compound; symmetry; case; theory; remark; result
Cu; Fm-3m, No. 225; uniaxial tension along [111] superimposed on a constant hydrostatic pressure of 8 GPa, other stress components relaxed, stress and strain relative to the hydrostatic state; RPBE; past the first instability in r2SCAN; "tensile stress (true) at 12.5% extension 20.6 GPa; tensile stress (true) at 15% extension 22.7 GPa; tensile stress (true) at 17.5% extension 24.3 GPa; tensile stress (true) at 20% extension 25.4 GPa; tensile stress (true) at 22.5% extension 26.1 GPa; tensile stress (true) at 25% extension 26.3 GPa"
GaN; P63mc, No. 186; ordered alloy with Be substituting for 1 of 8 Ga atoms, wurtzite-type, uncharged Ga7BeN8 cell in space group P3m1, [0001] tensile loading with all other stresses relaxed to zero; RPBE; -; tensile stress (true) at 8.4% extension 20.4 GPa
Ge; Fd-3m, No. 227; ordered alloy with Si substituting for 1 of 8 Ge atoms, Ge7Si (P-43m), uncharged cell, stretched in the [111] direction with all other strains free to relax; RPBE; -; "tensile stress (true) at 15% extension 11.5 GPa; tensile stress (true) at 17.5% extension 11.7 GPa; tensile stress (true) at 18.8% extension 11.6 GPa; tensile stress (true) at 20% extension 11.1 GPa"
NbLiO3; R3c, No. 161; LiNbO3-type, uniaxial tension along [10-10], other stress components relaxed; r²SCAN; -; "tensile stress (true) at 1% extension 1.70 GPa; tensile stress (true) at 2.5% extension 4.01 GPa; tensile stress (true) at 5% extension 7.18 GPa; tensile stress (true) at 7.5% extension 9.40 GPa; tensile stress (true) at 8.8% extension 9.91 GPa; tensile stress (true) at 10% extension 9.72 GPa"
MoSi2; I4/mmm, No. 139; C11b phase, tensile loading in the [001] direction with the other stresses relaxed, hydrostatic pressure fixed at 8 GPa, stress and strain measured from the hydrostatically loaded state; r²SCAN; past the first instability in r2SCAN; "tensile stress (true) at 12.5% extension 40.5 GPa; tensile stress (true) at 15% extension 43.3 GPa; tensile stress (true) at 17.5% extension 44.8 GPa; tensile stress (true) at 20% extension 45.2 GPa; tensile stress (true) at 22.5% extension 44.3 GPa; tensile stress (true) at 25% extension 43.0 GPa"
Ru; P63/mmc, No. 194; uniaxial tension along [0001] superimposed on a constant hydrostatic tensile stress of 2 GPa, other stress components relaxed, stress and strain relative to the hydrostatic state; r²SCAN; past the first instability in r2SCAN; tensile stress (true) at 22.5% extension 49.7 GPa
GaAs; F-43m, No. 216; ordered alloy with S substituting for 1 of 8 As atoms, Ga8As7S (F-43m), uncharged cell, stretched in the [111] direction with all other strains free to relax; r²SCAN; -; "tensile stress (true) at 1% extension 1.00 GPa; tensile stress (true) at 2.5% extension 2.44 GPa; tensile stress (true) at 5% extension 4.85 GPa; tensile stress (true) at 7.5% extension 7.05 GPa; tensile stress (true) at 10% extension 8.79 GPa; tensile stress (true) at 11.2% extension 9.17 GPa"
C; Fd-3m; in tension along [110], other stresses relaxed; r²SCAN; -; "tensile stress (true) at 1% extension 11.5 GPa; tensile stress (true) at 2.5% extension 27.5 GPa; tensile stress (true) at 5% extension 50.6 GPa; tensile stress (true) at 7.5% extension 69.8 GPa; tensile stress (true) at 10% extension 85.3 GPa; tensile stress (true) at 12.5% extension 97.6 GPa"
Ta; Im-3m, No. 229; tensile axis ∥ [221], all other σ_ij = 0; RPBE; -; "tensile stress (true) at 15% extension 16.3 GPa; tensile stress (true) at 17.5% extension 18.3 GPa; tensile stress (true) at 20% extension 20.3 GPa"
AlRu; Pm-3m, No. 221; uniaxial tension along [111] superimposed on a constant hydrostatic pressure of 4 GPa, other stress components relaxed, stress and strain relative to the hydrostatic state; PBEsol; past the first instability in r2SCAN; "tensile stress (true) at 15% extension 25.9 GPa; tensile stress (true) at 17.5% extension 26.3 GPa; tensile stress (true) at 20% extension 26.0 GPa; tensile stress (true) at 22.5% extension 25.9 GPa; tensile stress (true) at 25% extension 26.1 GPa; tensile stress (true) at 27.5% extension 26.1 GPa"
Ir; Fm-3m, No. 225; tensile axis ∥ [110], all other σ_ij = 0; RPBE; -; "tensile stress (true) at 1% extension 5.14 GPa; tensile stress (true) at 2.5% extension 11.8 GPa; tensile stress (true) at 5% extension 20.3 GPa; tensile stress (true) at 7.5% extension 25.4 GPa"
TaN; P-6m2, No. 187; WC-type, uniaxial tension along [10-11], other stress components relaxed; r²SCAN; -; "tensile stress (true) at 1% extension 5.71 GPa; tensile stress (true) at 2.5% extension 13.7 GPa; tensile stress (true) at 5% extension 25.1 GPa; tensile stress (true) at 7.5% extension 33.2 GPa; tensile stress (true) at 10% extension 38.0 GPa; tensile stress (true) at 11.7% extension 38.8 GPa"